Computed values

r2SCAN predicts that Pd2Au2In3 [Cmmm, No. 65] has a mean atoms-in-molecules (AIM) basin volume for Pd of 18.6 Å^3, a mean atoms-in-molecules (AIM) basin volume for Au of 21.9 Å^3 and a mean atoms-in-molecules (AIM) basin volume for In of 16.3 Å^3.
r2SCAN predicts that Ti3Mo3Sb2 [R32, No. 155] has a R at λ = 450 nm of 60 %, a R at λ = 550 nm of 59 %, a R at λ = 633 nm of 59 % and a R at λ = 650 nm of 58 %.